First-principles data

triclinic Ca₄ReN₄ in P-1 by r2SCAN -> E_form -0.9 eV/atom